DFT results

We ran r2SCAN+rVV10 on La$_{6}$CuSb$_{2}$ in P$\bar{6}$2m, no. 189 and found that its free-carrier plasma frequency is 1.93 eV, its RMS Fermi velocity is 2.47 ×10⁵ m/s, its resistivity–mean free path product (ρλ) is 35.3 ×10⁻¹⁶ Ω m², its plasma frequency along the direction where it is lowest is 1.67 eV, its largest intraband plasma frequency is 2.36 eV and its ρ$_{0λ}$ along the best axis is 23.3 ×10⁻¹⁶ Ω m². When LaPdAgGe$_{2}$ in I$\bar{4}$m2, no. 119 is calculated with DFT-r2SCAN, the free-carrier plasma frequency is 5.24 eV, the RMS Fermi velocity is 7.65 ×10⁵ m/s, the resistivity–mean free path product (ρλ) is 14.0 ×10⁻¹⁶ Ω m², the plasma frequency along the direction where it is lowest is 4.62 eV, the largest intraband plasma frequency is 6.30 eV and the ρ$_{0λ}$ along the best axis is 9.73 ×10⁻¹⁶ Ω m².